Simulation summary

| Crystal | System | Theory | Ionization energy of occupied level 1, counted from the highest, degenerate levels grouped [eV] |
|---|---|---|---|
| gaseous SrMe2 | name: dimethylstrontium | G0W0@ωB97X-D3(BJ)//ωB97X-D3(BJ) | 7.1 |